Computed values

crystal; system; functional; remark; energy barrier for the domain wall to step through the defect in the easier direction [eV]; ΔE‡ of the domain-wall step through the defect, harder direction [eV]; largest overall uphill energy for the domain wall to get past the defect, easier of the two directions [eV]; overall barrier to wall passage through the defect, higher-barrier direction [eV]
substitutional aluminum at the Hf site in the 180° polarization domain wall lying on (010) in Pca2_1 HfO2; with the tetragonal pattern reversed and the polar layers in register, which is locally Pbca, at +1% biaxial strain across the polar axis, charge -1, defect at (0, 0, 0) of the non-polar parent's cell, one defect per 53 Å² of wall, wall moving with oxygen crossing the cation plane; PBEsol on r2SCAN+rVV10 geometries; "not checked against measurements; uncorrected for its images' field, which can attract the wall"; 0.658; 0.892; 1.108; 1.109